Calculated properties

Crystal; Symmetry; Theory; Local magnetic moment on Mn [μ_B]; Local magnetic moment on Fe [μ_B]
MnFeSb6; C2/m; r2SCAN+rVV10; 3.42; -0.31